compound	space group	system	theory	result	measured
CoNi₃Si₈ (cobalt nickel silicide)	No. 47	external pressure of 15 GPa	DFT (PBEsol)	d_max from Co to its first coordination shell 2.255 angstrom; volumetric change -7.255 %	-
dimolybdenum nitride (Mo₂N)	No. 166	-1.5% isotropic strain within the (0001) plane	DFT (PBE)	cell length a 2.857 angstrom; lattice constant c 15.14 angstrom; D_calc 9.585 g cm⁻³; average nearest-neighbor distance ⟨dNN⟩ 2.143 angstrom; shortest N–neighbor distance in the first coordination shell 2.143 angstrom; d_max from N to its first coordination shell 2.143 angstrom	unstrained Mo2N (phase not stated): density = 9.46 g/cm³